Simulation summary

| compound | system | method | remark | barrier to permeation (highest point of the easiest path through the glass, relative to the free gas) [eV] | barrier to diffusion (highest point of the easiest path through the glass, relative to the lowest site) [eV] |
|---|---|---|---|---|---|
| a-Y2Si2O7 | one H2 molecule, at one cell's bottleneck, in a ring of 3 Y, 2 Si and 5 O atoms, centred 1.8 Å from the nearest atom of the undisturbed glass, closest contact H to O 1.93 Å | PBE0-D3(BJ) on r2SCAN+rVV10 geometries | not checked against measurements; a learned potential made the glass; bonds of the glass change | 1.31 | 1.43 |